DFT results

Crystal; Space group; Case; Functional; Remark; Result
Hf₅GaSn₃; P6₃/mcm; (0001) surface; DFT (r2SCAN); -; electron work function 4.00 eV
Ti₃GeO₈; Immm; -; hybrid DFT (HSE06); -; enthalpy of formation -2.79 eV per atom
ZnIn₂SnP₄; I4̄; (211) surface; r²SCAN+rVV10; -; surface energy per unit area 0.94 J m-2
Mg2Pt5Ge; Pbam; (201) surface; DFT (r2SCAN); on (201), O next to Mg and Pt, H to Pt; r2SCAN dissociative adsorption energy of H₂O (adjacent fragments) -0.81 eV